formula  case  method  remark  result
non-crystalline In-Zn oxide of metal composition In:Zn = 5:1  metal with a share of the trapped electrons at an O vacancy holding one H (charge -1; with two electrons trapped on metals)  LAK ΔSCF on r²SCAN geometries  not checked against measurements; a learned potential made the glass; without the cell's charged background, about 0.2 eV higher per unit of positive charge; most sites may ionize in a larger cell; some sites aren't minima in HSE06; most sites are probably less stable than at charge +1  average In 3d chemical shift at 21 indium sites from the mean indium binding energy in the defect-free film -0.33 eV; In 3d binding energy minus its mean value in the defect-free film (minimum over 21 In sites) -0.77 eV; Eb(In 3d, highest of 21 In sites) − Eb(In 3d, defect-free film mean) 0.15 eV; site-averaged In 3d CLS in 3-fold oxygen coordination (5 sites, site BE minus mean In BE in the defect-free film) -0.23 eV; site-averaged In 3d CLS in 4-fold oxygen coordination (12 sites, site BE minus mean In BE in the defect-free film) -0.36 eV
all-amorphous HfO2-on-In2O3 stack  In atom (bonded to 6 O at 2.09 to 2.21 Å; 3.2 Å from the defect's centre; 2.2 Å into the amorphous In2O3 from the interface) at an In vacancy with added 3 H (charge +2; 3.5 Å into the amorphous In2O3 from the interface) in a stack  PBEsol ΔSCF on HSE06 geometries  atoms' shifts narrowly missed their lab check; one small model of the interface; includes a wider rearrangement of the stack  ΔBE(In 3d) vs. the interior mean of defect-free amorphous In2O3 -0.10 eV; ΔE_init(In 3d) relative to the mean binding energy inside defect-free a-In2O3 -0.21 eV; final-state relaxation component of the indium 3d photoemission shift from the average line inside the amorphous In2O3 before the defect is introduced 0.11 eV
amorphous indium gallium zinc oxide with an atomic ratio of In:Ga:Zn = 2:1:1  In atom (neighbours O at 2.13, 2.19, 2.20, 2.23 and 2.25 Å; H at 1.79 Å; nearest metal In at 2.93 Å; 1.79 Å from the defect) at an O vacancy holding two H (charge 0; as two H on metals; the missing O was bonded to 1 In, 2 Ga and 1 Zn; nearest metals Ga at 1.7 Å, Zn at 1.8 Å, In at 2.2 Å, Ga at 3.1 Å and In at 3.7 Å)  LAK ΔSCF on r²SCAN geometries  not checked against measurements; a learned potential made the glass  core-electron binding energy shift ΔCEBE of In 3d from the In mean in the defect-free film -0.14 eV
amorphous In-Ga-Zn oxide (In:Ga:Zn = 2:3:1)  In atom (with a share of the trapped electrons; neighbours O at 2.09, 2.13, 2.15 and 2.62 Å; nearest metal In at 2.88 Å; 3.48 Å from the defect) at interstitial H (charge -1; as a hydroxyl; nearest metals Ga at 2.5 Å, In at 2.6 Å, In at 2.7 Å, In at 3.0 Å and In at 3.2 Å)  LAK ΔSCF on r²SCAN geometries  not checked against measurements; a learned potential made the glass; it may ionize in a larger cell; metals trap two of the electrons, and in HSE06 such forms are almost never as stable as charge +1; without the cell's charged background, about 0.2 eV higher per unit of positive charge  core-electron binding energy shift ΔCEBE of In 3d from the In mean in the defect-free film -0.63 eV
am-In2O3  In atom (with a share of the trapped electrons; neighbours O at 2.07, 2.10, 2.17 and 2.27 Å; nearest metal In at 2.78 Å; 2.5 Å from the defect) at interstitial H (charge -1; as a hydroxyl; nearest metals In at 2.5 Å, In at 2.6 Å, In at 2.7 Å, In at 2.9 Å and In at 3.0 Å)  LAK ΔSCF on r²SCAN geometries  not checked against measurements; a learned potential made the glass; it may ionize in a larger cell; metals trap two of the electrons, and in HSE06 such forms are almost never as stable as charge +1; without the cell's charged background, about 0.2 eV higher per unit of positive charge  core-electron binding energy shift ΔCEBE of In 3d from the In mean in the defect-free film -0.32 eV
amorphous InGaZnO4 of low density (4.75 g/cm³)  metal with a share of the trapped electrons at an O vacancy holding one H (charge -1; with two electrons trapped on metals)  r²SCAN ΔSCF  not checked against measurements; a learned potential made the glass; without the cell's charged background, about 0.2 eV higher per unit of positive charge; most sites may ionize in a larger cell; some sites aren't minima in HSE06; some sites include a lasting rearrangement of the glass; most sites are probably less stable than at charge +1  average In 3d chemical shift at 30 indium sites from the mean indium binding energy in the defect-free film -0.59 eV; In 3d binding energy minus its mean value in the defect-free film (minimum over 30 In sites) -1.32 eV; Eb(In 3d, highest of 30 In sites) − Eb(In 3d, defect-free film mean) 0.12 eV; site-averaged In 3d CLS in 3-fold oxygen coordination (10 sites, site BE minus mean In BE in the defect-free film) -0.63 eV